Simulation summary

Formula	Case	Method	Remark	log10[uptake rate on Mo(110) / uptake rate on HfO2] at 250 °C	log10[uptake rate on Mo(110) / uptake rate on HfO2] at 400 °C	log10[uptake rate on Mo(110) / uptake rate on HfO2] at 550 °C
Mo(110) (clean) vs. a-HfO2 (6.7 OH nm⁻²)	initial uptake of MoF6 with no inhibitor, p_precursor = 10 Pa	transition-state theory on optB88-vdW//r2SCAN+rVV10 (no better than guessing on published processes)	r2SCAN+rVV10 missed its lab check on sticking probabilities; first steps on ideal surfaces, not a film's selectivity; one patch of a glass that a learned potential made; this approach missed its lab check on selectivity; uptake on HfO2 may be too high; uptake on Mo(110) may be too high	0.0	0.0	0.0